Computed values

r²SCAN, an upper bound run on CsLaGeTe4 [P2_1] finished: energy barrier for polarization reversal = 13.8 meV/atom
r²SCAN+rVV10, an upper bound run on Rb2Nb2OSe5 [P2_1] finished: energy barrier for polarization reversal = 53.5 meV/atom
r²SCAN, an upper bound run on LiAlSi2O6 [P2_1] finished: energy barrier for polarization reversal = 12.6 meV/atom